First-principles data

## 3C-SiC (F-43m), interstitial Si, net spin 1 μB at charge +1 and 0 μB at charge 0
DFT-HSE06 results
remark: one charge is never the lowest (negative U)
(+/0) CTL above the VBM: 1.52 eV
(+/0) CTL below the CBM: 0.70 eV

## two-layer MoSSe stack with atomic planes S, Mo, Se, Se, Mo, S from bottom to top, in the intermediate stacking halfway between AbA BcB and AbA CaC, 8 GPa pressure applied perpendicular to the layers, first letter is the lowest site, anion sites in capitals
HSE06-D3(BJ) on r2SCAN+rVV10 geometries results
remark: not checked against measurements; sensitive to the layer spacing, which this method didn't relax
ΔH relative to AbA BcB: 78.38 meV per unit cell

## otherwise unpassivated InN(10-10) surface, reaction In(CH3)2* → InCH3* + CH3* (decomposition of an adsorbed fragment; the group's CH3 moves to a surface In atom that is three or more bonds from its site, and its In atom bonds to a surface N atom that is two bonds from its site) at two bonded surface atoms (In-H and N-In(CH3)2), periodic surface cell, 1.61 nm²
r2SCAN+rVV10 results
remark: the surface rearranged as it relaxed
Bader charge on the reacting N atom in the transition state: -1.57 e
Bader charge on the reacting C atom in the transition state: -0.53 e

## SiO2 on Si3N4, Si atom (bonded to 4 O at 1.58 to 1.80 Å; 2.7 Å from the defect's centre; 3.3 Å into the amorphous SiO2 from the interface) at an O vacancy (charge +2; 5.2 Å into the amorphous SiO2 from the interface) in a stack
PBEsol ΔSCF on HSE06 geometries results
remark: atoms' shifts narrowly missed their lab check; one small model of the interface; the frozen core made Si's shifts 12% too large in test molecules
final-state relaxation contribution to the Si 2p BE shift vs. the same atom with no defect: -0.24 eV

## gas-phase dissociative electron attachment e⁻ + LaCl2(NHtBu) → LaCl2 + NHtBu⁻
B2GP-PLYP-D3(BJ)//ωB97X-D3(BJ) results
remark: not checked against measurements
thermochemical threshold E_th(0 K): 3.29 eV

## a shorted capacitor of polar (Pca21) Hf0.5Zr0.5O2 (111) between Pt(111) electrodes, 6 cation planes thick, ordered alloy, fcc Pt strained to fit the film, abrupt single-domain model, polarization counted from cubic fluorite, polarized from bottom to top, with one O vacancy just above cation plane 4 from the bottom (by its place in the cubic fluorite), on a site that is threefold in the bulk, one per 45 Å², neutral cell, planes counted from the interface that the polarization points away from
r2SCAN+rVV10 results
remark: not checked against measurements; an electrode reconstructed; the defect may be spread over several sites
layer-resolved out-of-plane cation–anion polar shift (cation layer 1): -0.17 Å
layer-resolved out-of-plane cation–anion polar shift (cation layer 2): -0.10 Å
layer-resolved out-of-plane cation–anion polar shift (cation layer 3): -0.08 Å
layer-resolved out-of-plane cation–anion polar shift (cation layer 4): 0.07 Å
layer-resolved out-of-plane cation–anion polar shift (cation layer 5): 0.20 Å
layer-resolved out-of-plane cation–anion polar shift (cation layer 6): 0.28 Å

## COOH on Cl-precovered Rh(211) (5.6 Cl/nm²), cell cross-section 1.07 nm^2
rev-vdW-DF2 results
remark: this method missed its lab check on clean surfaces; the layer rearranges into a higher form than its reference, and a lower one may exist
formation energy w.r.t. H2O(g) + CH4(g) + H2(g): 1.69 eV
change in adsorption energy relative to the clean surface (positive = weaker binding): 0.73 eV

## cleavage of the Si-N bond in SiF3-NHSiF3 (a Si3N4 model cluster) by aqueous F⁻, plus 3 explicit H2O, etchant conc. 1 M, proceeding associatively
LC-ωPBE-D3(BJ)/SMD//B3LYP-D4 results
remark: this method missed its lab check
G_rel of the 1st TS (forming Si–F bond, 25 °C, zero at separated reactants): 20.1 kJ/mol
free energy of intermediate 1 (adduct) at 25 °C with respect to the separated reactants: -48.1 kJ/mol
relative free energy of TS2 at 25 °C (Si-O bond formation, separated reactants taken as zero): -23.3 kJ/mol
ΔG(separated reactants → adduct Int2) at 25 °C: -33.5 kJ/mol
free energy of the third transition state (3 hydrogen transfers) relative to the isolated reactants at 25 °C: 4.5 kJ/mol
G(INT3, adduct) − G(separated reactants) at 25 °C: -43.4 kJ/mol

## a free-standing (001) film of 6 cation layers cut from polar orthorhombic (Pca21) Hf0.5Zr0.5O2, polar axis c, Hf and Zr in alternate planes, 1×2 cell, with 2 × (OH⁻ added on the positive face and H⁺ added on the negative face), doped with 1 Ge for Hf per 53 Å² cell, dopants in the outermost cation layer at the polarization's positive face
r2SCAN+rVV10 results
remark: not checked against measurements
mean bond-vector displacement upon doping in cation plane 1, counted from the positive polarization face: 0.15 Å
mean bond-vector displacement upon doping in cation plane 2, counted from the positive polarization face: 0.07 Å
mean bond-vector displacement upon doping in cation plane 3, counted from the positive polarization face: 0.02 Å
mean bond-vector displacement upon doping in cation plane 4, counted from the positive polarization face: 0.01 Å
mean bond-vector displacement upon doping in cation plane 5, counted from the positive polarization face: 0.00 Å
mean bond-vector displacement upon doping in cation plane 6, counted from the positive polarization face: 0.00 Å

## an O vacancy with added NH near the interface of amorphous HfO2 on amorphous In2O3, 0.6 Å into the amorphous In2O3 from interface 1
DFT-r2SCAN results
remark: one site in one model; a lower state of another sort isn't counted; a lower structure may be missing; the passivant doesn't stay bonded at the defect; the defect moves or rebonds away from this site; includes a wider rearrangement of the stack; not checked against measurements
E_pass (N2 and H2 molecular references, < 0 if exothermic) at E_F = E_midgap of amorphous In2O3: 0.42 eV
passivation reaction energy (negative if exothermic) from NH3, releasing H2, Fermi level at mid-gap of amorphous In2O3: 1.41 eV

## CoCp2 adsorbed on bare β-Si3N4(0001), molecular adsorption, coverage 0.67 nm⁻²
HSE06-D3//r2SCAN+rVV10 results
remark: not checked against measurements; partly dissociated, with a bond stretched by over 18%; the surface is metastable, as it has a lower form
ΔE_ads (negative means binding): -4.19 eV

## MgO (Fm-3m), Ti on Mg's site next to a vacancy of O, charge 0, spin 1, about C4v symmetry, nucleus: O with 5 Mg at 2.08 to 2.12 Å and 1 Ti at 2.14 Å, 2.14 Å from the atom with the most spin, mean of 4 alike
DFT-HSE06 results
¹⁷O hyperfine coupling (A_xx + A_yy + A_zz)/3: -0.57 MHz
¹⁷O dipolar hyperfine coupling T (A∥ = a_iso + 2T): -2.52 MHz
nuclear quadrupole coupling constant of ¹⁷O: 0.73 MHz
η: 0.31
spin-up minus spin-down electron count in the atom's Voronoi cell: 0.038 electrons
local p-channel spin population (PAW-sphere projection): 0.010 electrons